First-principles data

Compound  Case  Functional  Remark  C_Q (e²qQ/h) of ¹¹⁵In [MHz]
amorphous InGaZnO4 of low density (5.53 g/cm³)  In atom (bonded to 4 O; to 6 O without the defect; 2.31 Å from the defect) at an O vacancy holding one H (charge -1; as H on metal; the missing O was bonded to 3 In and 1 Ga; nearest metals Zn at 1.4 Å, In at 1.8 Å, In at 2.3 Å, Ga at 3.0 Å and Ga at 3.5 Å)  LAK on r²SCAN geometries  such values missed their lab check, which had only other elements; a learned potential made the glass; metals trap two of the electrons, and in HSE06 such forms are almost never as stable as charge +1; includes a lasting rearrangement of the glass  -173
amorphous oxide with a metal composition of In:Ga:Zn = 5:1:3  In atom (bonded to 5 O at 2.07 to 2.20 Å), non-defective cell, melt-quench realization 3  LAK on r²SCAN geometries  such values missed their lab check, which had only other elements; a learned potential made the glass  -214